Task: estimate the PET-OMAD-S (machine-learned potential) result for Ti2GaAl (Pmmm, #47) ((001) plane strained biaxially by +2%).
Answer: total energy per atom referenced to zero strain 7.591 meV atom⁻¹ and average in-plane stress (tensile positive) 4.043 GPa

Task: estimate the DFT (LDA) result for SnSi3 (R3m) (+4.5% biaxial strain in the (0001) plane).
Answer: total energy per atom referenced to zero strain 44.77 meV atom⁻¹ and average in-plane stress (tensile positive) 6.393 GPa

Task: estimate the GFN1-xTB (tight binding) result for Al7P3As2Sb2 (R3m, #160) ((0001) plane strained biaxially by -3%).
Answer: total energy per atom referenced to zero strain 18.42 meV atom⁻¹ and average in-plane stress (tensile positive) -4.591 GPa

Task: estimate the Tersoff (force field) result for GeSi7 (R3, #146) ((0001) plane strained biaxially by +0.8%).
Answer: total energy per atom referenced to zero strain 1.156 meV atom⁻¹ and average in-plane stress (tensile positive) 1.245 GPa